We ran GW (G0W0 from PBE) on C16H48Ge4Al2P2 in P-1 and found that its computed smallest direct gap is 6.103 eV. When Be2SnPbAs4 in I-4 (at 3 gigapascals) is calculated with HSE12s, the computed smallest direct gap is 0.850 eV. When C10H10Cl4N2Pt in C2/m is calculated with HISS, the computed smallest direct gap is 2.538 eV. When cubic CdSe in F-43m ((110) in-plane biaxial strain of +1.6%) is calculated with HSE12s, the computed smallest direct gap is 1.473 eV and the hole mass (harmonic mean over directions) is 0.295 m_e. Experiment gives unstrained CdSe (P63mc) a hole mass of 0.6 m_e (density-of-states). Experiment gives unstrained CdSe (sphalerite, F-43m) a band gap of 1.7 eV (300 K, direct).